Calculated properties

A neutral N self-interstitial in Ba2ZnNAs (space group P2_1/m, monoclinic) (30-atom cell, from the pure elements) was studied in PET-OMat-S+D3(BJ) (machine-learned potential), where its energy of formation equals 0.6 eV.

The (11-20) surface of MgCrF6 (space group P312) (12.0 Å film) was studied in PBEsol, where its work function φ equals 8.2 eV.

Within r2SCAN, In6AlGaPtO8 (space group F-43m, cubic) is found to have a conduction-band effective mass of 0.16 m_0.

Within BEEF-vdW, a (110)-oriented film of MgCu2In (about 11 Å thick, with Zn for the outermost Cu) (remark: doubtful) is found to have a work function φ of 4.3 eV.

Within r2SCAN, the neutral Ag vacancy (site 1 of 2) in MnAu12Ag3 (space group P4/mmm, tetragonal) (32-atom cell) is found to have an electronic DOS in a window of about ±0.4 eV centered on the Fermi energy of 0.315 states/eV per atom, a spin polarisation near the Fermi level of -7.26 %, a total spin magnetic moment of the cell of 9.341 Bohr magnetons and a largest local spin magnetic moment μ_spin of 4.486 Bohr magnetons.

a ScPd2Cu(100) slab (space group I4/mmm, tetragonal) (8.0 Å film) was studied in HSE06 (remark: doubtful), where its electronic DOS in a window of about ±0.2 eV centered on the Fermi energy equals 0.370 states/eV per atom.

Within HSE06, WAs (space group Cmcm) (remark: doubtful: it includes the strain energy of another functional's geometry) is found to have an enthalpy of formation of 0.2 eV per atom.

Within PET-MAD-S 1.6 (machine-learned potential), Ca substituting for Mg in NiAs-type MgTe (space group P63/mmc) (1 in 24) is found to have an energy of substitution of -1.6 eV.

Within PBEsol, a neutral O interstitial in MgIn2Se4 (space group P-42m) (28-atom cell, from the pure elements) is found to have an energy of formation of -0.7 eV.

Within r2SCAN, V substituting for Nb (next to 6 Mo, 6 Nb and 2 W) in Nb5W2Mo5 (space group C2/m) (1 in 15) is found to have an energy of substitution of 0.1 eV.

Within r2SCAN+D4, the (100) surface of SrAu2SiSe4 (space group I222) (16.4 Å film) is found to have a calculated energy band gap of 1.4 eV.

Within rMS-RPBEl, La8Al2Ge (space group C2/m, monoclinic) is found to have an electronic DOS in a window of about ±0.4 eV centered on the Fermi energy of 1.049 states/eV per atom.

Within r2SCAN, Ga6NP3As2 (space group Pm, monoclinic) is found to have a lattice parameter a of 6.582 angstrom, a b-axis lattice constant of 3.806 angstrom, a c-axis length of 9.287 angstrom, a crystal density of 4.819 g/cm³, an average nearest-neighbor distance ⟨dNN⟩ of 2.239 angstrom and a conventional unit cell angle β of 90.31 °.

Cd4Ge4As3P5 (space group Cm, monoclinic) was studied in PET-OMAD-S (machine-learned potential), where its atomic volume equals 24 Å³/atom.

Within r2SCAN, Nb8CN4 (space group P4/mmm, tetragonal) is found to have an electronic DOS in a window of about ±0.4 eV centered on the Fermi energy of 0.553 states/eV per atom.

Within PBEsol, Ag replacing Nb in Ba2LaNbO6 (space group C2/m, monoclinic) (1 in 4) is found to have an energy of substitution of 10.8 eV.

Within HSE06, the neutral Ag vacancy (site 1 of 3) in Ag5Al (space group Pmmn, orthorhombic) (24-atom cell) is found to have an electronic DOS in a window of about ±0.4 eV centered on the Fermi energy of 0.262 states/eV per atom.

Zn substituting for Pd in NbRh2Pd (space group P4/mmm) (1 in 8) was studied in optPBE-vdW, where its electronic DOS in a window of about ±0.4 eV centered on the Fermi energy equals 0.631 states/eV per atom.

NbAl8 (space group C2/m, monoclinic) (middle pair) was studied in LAK (remark: doubtful: it includes the strain energy of another functional's geometry), where its E(pair) − E(isolated defects) equals -0.007 eV.

Y3ScAl4O12 (space group Pm, monoclinic) was studied in PBEsol, where its longitudinal wave velocity of the polycrystalline aggregate equals 8.444 km s⁻¹, its aggregate shear-wave velocity VS equals 4.800 km s⁻¹ and its Debye temperature from elastic wave velocities equals 738.9 K.

Within AM05, the neutral As vacancy (site 3 of 5) in InAl7P3As5 (space group Cm, monoclinic) (48-atom cell, from the pure elements) (remark: doubtful: it includes the strain energy of another functional's geometry) is found to have an energy of formation of 4.1 eV.

P substituting for O (next to 4 Ta) in Mg3Ta6O11 (space group P-3m1) (1 in 22) was studied in PBEsol, where its energy of substitution equals 6.2 eV.

Si55PC8 (space group Cm, monoclinic) was studied in GFN1-xTB (tight binding), where its electronic DOS in a window of about ±0.4 eV centered on the Fermi energy equals 0.194 states/eV per atom.

Within LDA, a ScPd2In7(100) slab (space group I4/mmm, tetragonal) (4.5 Å film) (remark: doubtful: it includes the strain energy of another functional's geometry) is found to have a surface energy per unit area of 1.1 J m-2.